DFT results

Dy2SnS5 (space group Pbam) / r2SCAN / maximum polar-mode LO frequency ωLO: 351 cm⁻¹
CdHg2S2Se (space group Cmc21) / r²SCAN with spin–orbit coupling (remark: The undoped crystal's own electrons and holes change the coefficient by 10 μV/K or more up to 10¹⁹ per cm³ at 600 K and up to 10²⁰ at 900 K, and the second set's often at heavier doping and lower temperature too. Those values, of which some even have their sign reversed, hang on the gap, and on giving electrons and holes the same relaxation time. r2SCAN usually makes a gap too narrow. HSE06 gives these bands a gap of 0.79 eV) / ratio of c-axis electrical conductivity to relaxation time at 300 K without doping: 0.0075 ×10¹⁸ per Ω m s / ratio of c-axis electrical conductivity to relaxation time at 600 K without doping: 0.27 ×10¹⁸ per Ω m s / ratio of c-axis electrical conductivity to relaxation time at 900 K without doping: 1.0 ×10¹⁸ per Ω m s
La4SiO8 (space group Pnma), at 600 K / r2SCAN / cubic anharmonicity of the forces at classical thermal amplitudes as a percentage of the harmonic term: 21 / percentage contribution of four-phonon processes to the scattering of heat-carrying phonons: 13 / coherence contribution to lattice thermal conductivity in percent: 42
AlFeO6Sr2 (space group P4/mmm) / r²SCAN+U / averaged Sr self-IFC: 109 N/m / averaged Fe self-IFC: 326 N/m / averaged Al self-IFC: 198 N/m / averaged O self-IFC: 153 N/m
As3CaNi4 (space group P4/mmm) / r2SCAN / median phonon energy weighted by contribution to the resistivity at 77 K: 8.7 meV
orthorhombic Ge3Ru2, holes / HSE06 / Seebeck coefficient (1e+18 cm⁻³ doping, 600 K): 412 μV K⁻¹ / Seebeck coefficient (1e+19 cm⁻³ doping, 600 K): 222 μV K⁻¹ / Seebeck coefficient (1e+20 cm⁻³ doping, 600 K): 80 μV K⁻¹
S3Tb2 (space group Pnma) / r2SCAN / Tb root mean square displacement (1D RMSD) at 298 K: 0.079 Å / S root mean square displacement (1D RMSD) at 298 K: 0.082 Å
AsFe2 (space group P4/nmm) / r2SCAN / vibrational free energy at 50 K: 32 meV/atom / vibrational free energy at 100 K: 28 meV/atom / vibrational free energy at 200 K: 10 meV/atom / vibrational free energy at 298 K: -18 meV/atom / vibrational free energy at 600 K: -149 meV/atom / vibrational free energy at 1000 K: -381 meV/atom